Crystal & Space group & Case & measured & Functional & Result \\
\hline
MgCa4 & I4/m, tetragonal & - & - & HSE06 hybrid DFT & mean density of states in a window of roughly ±0.2 eV centred on E_F 0.775 states/eV per atom; Hill shear modulus 8.28 GPa; isotropic Young's modulus in the Voigt–Reuss–Hill (VRH) scheme 21.74 GPa; elastic stiffness coefficient c11 31.75 GPa; elastic stiffness coefficient c12 11.10 GPa; elastic stiffness coefficient c13 13.61 GPa \\
VZrSi & P4/nmm, tetragonal & - & - & HSE06 hybrid DFT & mean density of states in a window of roughly ±0.2 eV centred on E_F 0.345 states/eV per atom \\
Al2CuNiCo & P3m1, trigonal & +3% [0001]/[1-100] shear strain & - & DFT (PBEsol) & mean density of states in a window of roughly ±0.2 eV centred on E_F 0.570 states/eV per atom; strain energy E_s 1.825 meV/atom; shear component of the stress tensor 1.522 GPa \\
Mg5Li & P-62m & - & - & DFT (PBEsol) & mean density of states in a window of roughly ±0.2 eV centred on E_F 0.344 states/eV per atom; isotropically averaged Drude plasma energy 6.140 eV; Drude ħω_p (ab-plane component) 5.935 eV; ħω_p,c 6.530 eV; mean ρ_0 × λ over crystal directions 12.71 10⁻¹⁶ Ω m²; in-plane ρλ product 13.59 10⁻¹⁶ Ω m² \\
MnS2 & P-3m1, trigonal & - & MnS2 (Pa-3): ordered moment 5 μB (for Mn, 4.2 K) & LDA (VWN) & mean density of states in a window of roughly ±0.2 eV centred on E_F 0.500 states/eV per atom; mean carrier speed at the Fermi energy 2.017 10⁵ m/s; near-E_F spin polarization -16.74 %; largest single-site spin moment (m_max) 2.571 Bohr magnetons \\
CuPtRhTa & F-43m, cubic & - & - & DFT (PBEsol) & mean density of states in a window of roughly ±0.2 eV centred on E_F 0.745 states/eV per atom; mean carrier speed at the Fermi energy 3.638 10⁵ m/s \\
AlTi2 & P6_3/mmc, hexagonal & - & - & r2SCAN+D3(BJ) & mean density of states in a window of roughly ±0.2 eV centred on E_F 1.009 states/eV per atom \\
ZrTiAg & I4mm & +2% uniaxial strain along [100] & - & r2SCAN+D3(BJ) & mean density of states in a window of roughly ±0.2 eV centred on E_F 0.547 states/eV per atom; mean carrier speed at the Fermi energy 3.671 10⁵ m/s; strain energy E_s 2.464 meV/atom; uniaxial stress (tension positive) 2.099 GPa \\
Zr3Al & P63/mmc & - & - & HSE06 hybrid DFT & mean density of states in a window of roughly ±0.2 eV centred on E_F 0.467 states/eV per atom \\
ordered Hf0.125Ti0.125Zr0.75 & Cmmm, orthorhombic & lattice parameters set to HfTiNb6 values & - & HSE06 hybrid DFT & mean density of states in a window of roughly ±0.2 eV centred on E_F 0.877 states/eV per atom \\
AgRu3Ti4 & Pmmm, orthorhombic & - & - & DFT-LDA & mean density of states in a window of roughly ±0.2 eV centred on E_F 0.696 states/eV per atom \\
Ru5Ni & P-6m2 & at 10 GPa & - & HSEsol & mean density of states in a window of roughly ±0.2 eV centred on E_F 0.638 states/eV per atom \\
Sn2GaCuO6 & R3, rhombohedral & - & - & DFT (PBEsol) & mean density of states in a window of roughly ±0.2 eV centred on E_F 0.730 states/eV per atom; Hill shear modulus 58.49 GPa; isotropic Young's modulus in the Voigt–Reuss–Hill (VRH) scheme 156.1 GPa; elastic stiffness coefficient c11 294.5 GPa; elastic stiffness coefficient c12 149.3 GPa; elastic stiffness coefficient c13 92.39 GPa \\
2H-NbS2 & - & ε_biax = +2.4% in the (0001) plane & - & LDA (VWN)+SOC & mean density of states in a window of roughly ±0.2 eV centred on E_F 1.004 states/eV per atom \\
Sr2FeAgO6 & R-3 & - & - & rev-vdW-DF2 & mean density of states in a window of roughly ±0.2 eV centred on E_F 0.382 states/eV per atom; near-E_F spin polarization -12.28 %; largest single-site spin moment (m_max) 2.412 Bohr magnetons \\
ZnZr3N & Pm-3m, cubic & - & - & WC & mean density of states in a window of roughly ±0.2 eV centred on E_F 0.536 states/eV per atom \\